Pd1 V2 (space group No. 69) | PET-MAD-S 1.6 (machine-learned potential) (remark: doubtful: it relaxed to a cell whose proportions differ from the given one's by over 8%; without LO-TO splitting) | highest optical phonon frequency at Γ: 291 1/cm
Sn1 Zr2 (space group No. 139) | DFT-HSE06 (remark: without LO-TO splitting) | highest optical phonon frequency at Γ: 214 1/cm
ScMo5 (space group C2/m), -1.5% biaxial strain in the (001) plane | SevenNet-0 (machine-learned potential) (remark: without LO-TO splitting) | highest optical phonon frequency at Γ: 233 1/cm
Mo1 Pt3 Zn2 (space group No. 123) | DFT-PBEsol (remark: without LO-TO splitting) | highest optical phonon frequency at Γ: 234 1/cm
Ga1 Pd1 Sc1 (space group No. 187) | DFT-PBEsol (remark: without LO-TO splitting) | highest optical phonon frequency at Γ: 233 1/cm
vacancy-ordered double perovskite cesium hexabromoplatinate(IV) | DFT-PBEsol (remark: without LO-TO splitting) | highest optical phonon frequency at Γ: 232 1/cm
Br6 Ni1 Pt1 (space group No. 148) | DFT-r2SCAN (remark: not the ground state; without LO-TO splitting) | highest optical phonon frequency at Γ: 215 1/cm
β-selenious anhydride (space group No. 26), +1.6% biaxial strain in the (001) plane | HSE06+D3(BJ) (remark: without LO-TO splitting) | highest optical phonon frequency at Γ: 966 1/cm
Pt3 Sc2 Zn1 (space group No. 164) | DFT-HSE06 (remark: without LO-TO splitting) | highest optical phonon frequency at Γ: 246 1/cm
O6 Os2 Sr1 (space group No. 162) | SevenNet-l3i5 (machine-learned potential) (remark: without LO-TO splitting) | highest optical phonon frequency at Γ: 630 1/cm
Cd1 Cu2 S1 Sn1 Te3 (space group No. 8) | DFT-PBEsol (remark: without LO-TO splitting) | highest optical phonon frequency at Γ: 287 1/cm
Ag2 Cd1 Pb1 S2 Se2 (space group No. 42), +2.4% shear strain between [100] and [010] | MACE-MPA-0 (machine-learned potential) (remark: without LO-TO splitting) | highest optical phonon frequency at Γ: 254 1/cm
Al3 Ir1 Mg2 (space group No. 166) | DFT-PBEsol (remark: without LO-TO splitting) | highest optical phonon frequency at Γ: 474 1/cm
Co1 I3 (space group No. 148), at 4.5 GPa | rVV10 (remark: without LO-TO splitting) | highest optical phonon frequency at Γ: 235 1/cm
Ti2Co2Ag (space group Immm) | DFT-r2SCAN (remark: doubtful; without LO-TO splitting) | highest optical phonon frequency at Γ: 333 1/cm
ordered Cd0.25Mg0.75O (space group No. 160) | PET-OMat-S (machine-learned potential) (remark: without LO-TO splitting) | highest optical phonon frequency at Γ: 642 1/cm